Crystal  Symmetry  Method  Result
Sc8MnZn2  C2/m  r2SCAN  cell volume per atom 21.4 Å³ per atom
C16H11N3  P-1  r2SCAN+SOC  energy separation of the spin-split valence bands 0.00 meV; valence-band linear Rashba/Dresselhaus spin-splitting coefficient 0.00 eV Å; energy separation of the spin-split conduction bands 0.00 meV; spin-splitting parameter α of the conduction band 0.00 eV Å
La3Co4Ga4  I-43m  r2SCAN  ⟨V_Bader⟩(La) 22.9 Å^3; ⟨V_Bader⟩(Co) 15.0 Å^3; ⟨V_Bader⟩(Ga) 20.4 Å^3
Rb4Na2BiSb  P-6m2  r2SCAN+rVV10  calculated band gap 0.46 eV
Ni4AlSi2  P21/m  r2SCAN  ρλ figure of merit along the worst transport axis 21.5 ×10⁻¹⁶ Ω m²
La4SbAsS2  P2/m  r2SCAN+rVV10  occupation n_5d per La atom 2.0; occupation n_4f per La atom 0.2; occupied La 4f band center relative to the Fermi level -2.20 eV; occupation n_5s per Sb atom 1.4; occupied Sb 5s band center relative to the Fermi level -9.16 eV; occupation n_5p per Sb atom 3.6
C12H15N3S  P-1  r2SCAN+rVV10 shifted to the HSE06 gap  refractive index n at 39° from [100] (λ = 589 nm) 1.70; refractive index n at 53° from [100] (λ = 589 nm) 1.80; 589 nm refractive index for polarization 35° off the c-axis 2.00
Y5BiSb4  R-3m  r2SCAN+rVV10  Y–Sb nearest-neighbor distance 3.09 angstrom; Y–Bi nearest-neighbor distance 3.14 angstrom
potassium orthonitrate  Pnma  HSE06  calculated band gap 5.63 eV
TiNiIrZn  I-4m2  r2SCAN  elastic constant C11 268 GPa; elastic constant C12 165 GPa; elastic constant C13 189 GPa; elastic constant C33 270 GPa; elastic constant C44 115 GPa; elastic constant C66 131 GPa
C13H9BCl3N  P-1  r2SCAN+rVV10  B/G 2.78; longitudinal elastic wave velocity (vl) 3.41 km s⁻¹; transverse speed of sound 1.68 km s⁻¹; vm 1.89 km s⁻¹; Debye temperature TD 252 K; theoretical minimum κL 0.76 W/(m·K)
Cs2HfBi2  Ibam  r2SCAN+rVV10  Hf–Bi nearest-neighbor distance 2.87 angstrom; Cs–Bi nearest-neighbor distance 3.90 angstrom
LaNi4Ga6  P-6m2  r2SCAN  occupation n_5d per La atom 2.3; occupied La 5d band center relative to the Fermi level -2.83 eV; occupation n_4f per La atom 0.2; occupied La 4f band center relative to the Fermi level -1.74 eV; occupation n_3d per Ni atom 8.9; occupied Ni 3d band center relative to the Fermi level -2.01 eV
Rh7Bi4S4  C2/m  r2SCAN  shear modulus 32.4 GPa; elastic modulus (E) 89.3 GPa; Poisson's ratio 0.38; volumetric mass density 9.69 g cm⁻³; bulk modulus of elasticity 122 GPa; universal elastic anisotropy (AU) 1.1
SrGaTaO5  C2/c  HSE06  calculated Eg^dir 5.32 eV; calculated band gap with SOC 5.22 eV; calculated lowest direct bandgap including spin-orbit interaction 5.29 eV
Y4PtTeSe2  P2/m  r2SCAN+rVV10  occupation n_5p per Te atom 4.5; occupied Te 5p band center relative to the Fermi level -4.25 eV; occupation n_4p per Se atom 4.7; occupied Se 4p band center relative to the Fermi level -4.58 eV
HfFe4Cu  F-43m  r2SCAN  Vzz(Hf) 0.00 ×10²¹ V/m²; Vzz(Fe) -6.99 ×10²¹ V/m²; Fe quadrupolar asymmetry parameter ηQ 0.00; Vzz(Cu) 0.00 ×10²¹ V/m²
Ba6TeS5  C2/m  r2SCAN+rVV10  ⟨V_Bader⟩(Ba) 28.2 Å^3; ⟨V_Bader⟩(Te) 50.5 Å^3; ⟨V_Bader⟩(S) 38.4 Å^3
Ba2TaNbO6  Fm-3m  r2SCAN  fraction of daylight transmitted by a 10-nm-thick film 91 %; mean imaginary dielectric constant ε₂ due to interband transitions at wavelengths of 800 to 2500 nm 3.5
CaNi4GeP2  P4/mmm  r2SCAN  free-carrier plasma frequency 4.35 eV; √⟨v_F²⟩ 4.33 ×10⁵ m/s; bulk resistivity × electron mean free path 11.5 ×10⁻¹⁶ Ω m²; lowest plasma frequency ωp 3.33 eV; largest principal value of ωp 4.79 eV; ρλ product along the best axis 9.62 ×10⁻¹⁶ Ω m²
Na2AgPdO4  P2/m  r2SCAN  density of states effective mass for electrons 5.7 m0; effective density of states at the conduction band edge at 300 K 3.4e+20 per cm³; separation between the lowest conduction band and the next one of the same spin 0.14 eV; effective mass (holes) 4.8 m0; hole density-of-states effective mass 7.1 m0; hole effective density of states (Nv) at 300 K 4.7e+20 per cm³
Y3Mg3PdSi2  P-62m  r2SCAN  free-carrier plasma frequency 2.44 eV; √⟨v_F²⟩ 3.90 ×10⁵ m/s; bulk resistivity × electron mean free path 36.7 ×10⁻¹⁶ Ω m²; lowest plasma frequency ωp 1.70 eV; largest principal value of ωp 3.49 eV; ρλ product along the best axis 20.7 ×10⁻¹⁶ Ω m²
CsN3S2O4  P21/c  r2SCAN  ⟨V_Bader⟩(Cs) 36.9 Å^3; ⟨V_Bader⟩(N) 14.7 Å^3; ⟨V_Bader⟩(S) 13.7 Å^3; ⟨V_Bader⟩(O) 18.6 Å^3
SbTe3  C2/m  r2SCAN+rVV10  ratio of absorption cross-section to particle volume for a small sphere suspended in water at wavelengths of 400 to 700 nm 4.5 μm²/μm³; ratio of absorption cross-section to particle volume for a small sphere suspended in water at wavelengths of 700 to 1350 nm 0.54 μm²/μm³